Calculated properties

PBEsol on rescaled r2SCAN geometries run on Mo (Im-3m), O-S pair (interstitial O and S on Mo's site), 108-site supercell, pair distance 2.39 Å, no shared host neighbors, O coordinated to 5 Mo (remark: not checked against measurements; the interaction reaches far, so further shells and periodic images may matter) finished: pair binding energy (positive when binding is favorable) = 1.684 eV
HSE06+rVV10 on r2SCAN+rVV10 geometries run on one zirconium atom on an unsupported GaSe monolayer with one selenium vacancy on the upper side (remark: the same calculation in r2SCAN+rVV10 missed its lab check; a lower state that displaces an atom of the sheet isn't counted) finished: −ΔE_ads at the most stable site, relative to the free atom = 5.69 eV, energy at the most stable site relative to an adatom on the pristine sheet = -0.90 eV